{"compound": "ordered Cd0.5Zn0.5WO3", "space_group": "R3", "method": "DFT (PBEsol)", "formation energy from the elements [eV per atom]": -1.54}
{"compound": "Eu2Sn3Ge4", "space_group": "Cmce", "method": "PBE+U", "formation energy from the elements [eV per atom]": -0.25}
{"compound": "ordered Zr0.5Hf0.5SSe", "space_group": "P-3m1", "method": "rev-vdW-DF2", "remark": "doubtful: it includes the strain energy of another functional's geometry", "formation energy from the elements [eV per atom]": -1.56}
{"compound": "BaAl2ZrO6", "space_group": "I-42m", "method": "SevenNet-l3i5 (machine-learned potential)", "formation energy from the elements [eV per atom]": -2.86}
{"compound": "ordered AlSb0.5As0.5", "space_group": "P-4m2", "method": "LAK", "formation energy from the elements [eV per atom]": -0.37}
{"compound": "CuO2Sn", "space_group": "P4mm", "method": "vdW-DF-cx", "remark": "doubtful: it relaxed to a cell whose proportions differ from the given one's by over 8%", "formation energy from the elements [eV per atom]": -0.96}
{"compound": "ordered Ba0.5Ca0.5SnO3", "space_group": "I-42m", "method": "DFT (PBEsol)", "formation energy from the elements [eV per atom]": -2.29}
{"compound": "ordered PtGe0.25Si0.75", "space_group": "Pm", "method": "AM05", "remark": "doubtful: it includes the strain energy of another functional's geometry", "formation energy from the elements [eV per atom]": -0.67}
{"compound": "ordered Hg0.5Cd0.5Se0.5Te0.5", "space_group": "R3m", "method": "PBE+D3(BJ)", "formation energy from the elements [eV per atom]": -0.27}
{"compound": "ordered In0.5Ga0.5Te", "space_group": "P-6m2", "method": "r2SCAN+D3(BJ)", "remark": "doubtful: it includes the strain energy of another functional's geometry", "formation energy from the elements [eV per atom]": -0.42}
{"compound": "CrS4Sn", "space_group": "Cmmm", "method": "DFT (PBEsol)", "remark": "doubtful: it includes the strain energy of another functional's geometry", "formation energy from the elements [eV per atom]": -0.33}
{"compound": "S4Se2Sn3", "space_group": "P-3m1", "method": "DFT (PBE)", "remark": "doubtful: it includes the strain energy of another functional's geometry", "formation energy from the elements [eV per atom]": -0.28}
{"compound": "Co2Mo2NiSi4", "space_group": "P3m1", "method": "MS2", "remark": "doubtful: it includes the strain energy of another functional's geometry", "formation energy from the elements [eV per atom]": -0.05}
{"compound": "CoFeNiPt", "space_group": "Pmmm", "method": "DFT (r2SCAN)", "remark": "doubtful: it includes the strain energy of another functional's geometry", "formation energy from the elements [eV per atom]": -0.22}
{"compound": "CoIrNi2Si4", "space_group": "Pm", "method": "BLYP", "remark": "doubtful: it includes the strain energy of another functional's geometry", "formation energy from the elements [eV per atom]": -0.31}
{"compound": "Al7Pd3", "space_group": "Im-3m", "method": "DFT (PBEsol)", "formation energy from the elements [eV per atom]": -0.57}
{"compound": "ordered TaSi0.75Ge0.25", "space_group": "Cmmm", "method": "DFT (PBE)", "remark": "doubtful: it includes the strain energy of another functional's geometry", "formation energy from the elements [eV per atom]": -0.16}
{"compound": "Ba2BiTaO6", "space_group": "R-3", "method": "DFT (r2SCAN)", "formation energy from the elements [eV per atom]": -2.77}
{"compound": "ordered W0.5Mo0.5N", "space_group": "Pmm2", "method": "DFT (PBE)", "remark": "doubtful: it includes the strain energy of another functional's geometry", "formation energy from the elements [eV per atom]": -0.21}
{"compound": "MgZnO2", "space_group": "R-3m", "method": "SCAN", "remark": "doubtful: it includes the strain energy of another functional's geometry", "formation energy from the elements [eV per atom]": -2.30}
{"compound": "Sc2YN3", "space_group": "I4/mmm", "method": "AM05", "remark": "doubtful: it includes the strain energy of another functional's geometry", "formation energy from the elements [eV per atom]": -2.05}
{"compound": "Mn2As", "space_group": "P4/nmm", "system": "spins ferromagnetic", "method": "DFT (r2SCAN)", "remark": "doubtful: it includes the strain energy of another functional's geometry", "formation energy from the elements [eV per atom]": -0.25}
{"compound": "S4SnTi", "space_group": "P2/m", "method": "DFT (LDA)", "remark": "doubtful: it includes the strain energy of another functional's geometry", "formation energy from the elements [eV per atom]": -0.90}
{"compound": "ScLu2AlO6", "space_group": "R3", "method": "DFT (PBE)", "formation energy from the elements [eV per atom]": -3.44}